Simulation summary

OH-terminated amorphous SiO$_2$ (4.1 OH nm⁻²), reaction [C6H5O]* + MoO2Cl2 → Cl* + [C6H5O]MoO2Cl at a full inhibitor layer of phenol (bound by phenol + OH* → C6H5O* + H2O; 4.1 per nm²), less one molecule per cell,, 1.45 nm² supercell, gas pressure 10 Pa
functional: transition-state theory on HSE06-D3(BJ)//r2SCAN+rVV10
remark: not checked against measurements; one patch of a glass that a learned potential made; the slab has a lower form; with estimated vibrations
lg(k/s⁻¹) for the reaction starting from the adsorbed state, 400 °C: -2.6

amorphous HfO2 with 6.7 OH per nm², reaction O-H* + HfCpCl3 → O-Hf(C5H5)Cl2* + HCl (HfCpCl3 = trichloro(cyclopentadienyl)hafnium) at a full inhibitor layer of acetic acid (bound by AcOH + OH* → C2H3O2* + H2O; 6.7 per nm²), less one molecule per cell,, 1.19 nm² cell, gas at 10 Pa
functional: transition-state theory on HSE06-D3(BJ)//r2SCAN+rVV10
remark: not checked against measurements; a surface atom is drawn up, over an unknown barrier; from a constrained structure, not a true saddle; one patch of a glass that a learned potential made; with estimated vibrations
lg(k/s⁻¹) for the reaction starting from the adsorbed state, 250 °C: -12.5

clean Cu(111), reaction Hf(OiPr)4 → C12H27HfO4* + H* (by C-H scission; Hf(OiPr)4 = tetraisopropoxohafnium) at a full inhibitor layer of aniline (bound by aniline → C6H6N* + ½ H2; 5.4 per nm²), 1.48 nm² supercell, gas pressure 10 Pa
functional: transition-state theory on optB88-vdW//r2SCAN+rVV10
remark: not checked against measurements; a higher saddle may lie on the way; a surface atom is drawn up, over an unknown barrier; an unconfirmed saddle; the inhibitors move aside, over an unknown barrier; with estimated vibrations
lg(k/s⁻¹) for the reaction starting from the adsorbed state, 250 °C: -8.7
log10(k$_{rev}$/s⁻¹) at 250 °C: 9.1
log10 of the reactive sticking coefficient at 250 °C: -19.1

Mo native oxide, modeled as a-MoO$_3$ with 4.1 OH/nm², reaction [C5H5N]* + Ru(tmm)(CO)3 → [C5H5N]Ru(tmm)(CO)2* + CO (Ru(tmm)(CO)3 = tricarbonyl(trimethylenemethane)ruthenium) at a full inhibitor layer of pyridine (bound by pyridine → C5H4N* + H*; 2.0 per nm²), 1.46 nm² supercell, gas pressure 10 Pa
functional: transition-state theory on optB88-vdW//r2SCAN+rVV10
remark: not checked against measurements; a structure isn't fully relaxed; from a constrained structure, not a true saddle; one patch of a glass that a learned potential made; with estimated vibrations
lg(k/s⁻¹) for the reaction starting from the adsorbed state, 250 °C: -8.9

clean Ru(0001), reaction [C4H9S]* + SiH2(NEt2)2 → NEt2* + [C4H9S]SiH2(NEt2) (SiH2(NEt2)2 = bis(diethylamino)silane) at a full inhibitor layer of butanethiol (bound by BuSH → C4H9S* + ½ H2; 5.7 per nm²), less one molecule per cell,, 1.57 nm² supercell, gas pressure 10 Pa
functional: transition-state theory on rev-vdW-DF2//r2SCAN+rVV10
remark: not checked against measurements; from a constrained structure, not a true saddle; with estimated vibrations
lg(k/s⁻¹) for the reaction starting from the adsorbed state, 250 °C: -22.2

clean W(110), reaction HfCp(NMe2)3 → C11H22HfN3* + H* (by C-H scission; HfCp(NMe2)3 = (cyclopentadienyl)tris(dimethylamido)hafnium) at a full inhibitor layer of hexanethiol (bound by HexSH → C6H13S* + ½ H2; 6.1 per nm²), 1.48 nm² supercell, gas pressure 10 Pa
functional: transition-state theory on rev-vdW-DF2//r2SCAN+rVV10
remark: not checked against measurements; from a constrained structure, not a true saddle; other bonds change too; the inhibitors move aside, over an unknown barrier; with estimated vibrations
lg(k/s⁻¹) for the reaction starting from the adsorbed state, 250 °C: -108.4

bare TiN(100), reaction Ru(EtCp)(NC4H4) → Ru(EtCp)* + NC4H4* (Ru(EtCp)(NC4H4) = (ethylcyclopentadienyl)(pyrrolyl)ruthenium) at a full inhibitor layer of butanethiol (bound by BuSH → C4H9S* + ½ H2; 5.6 per nm²), less one molecule per cell,, 1.78 nm² cell, gas at 10 Pa
functional: transition-state theory on rev-vdW-DF2//r2SCAN+rVV10
remark: not checked against measurements; from a constrained structure, not a true saddle; the reference layer relaxed to a lower form; with estimated vibrations
lg(k/s⁻¹) for the reaction starting from the adsorbed state, 250 °C: -31.7